DFT results

1. amorphous InGaZnO4 quenched at 3 K/ps, Zn atom (bonded to 4 O at 1.90 to 2.11 Å), defect-free, quenched sample 1: LAK on r²SCAN geometries (remark: such values missed their lab check; a learned potential made the glass) quadrupole coupling C_Q of ⁶⁷Zn 25.9 MHz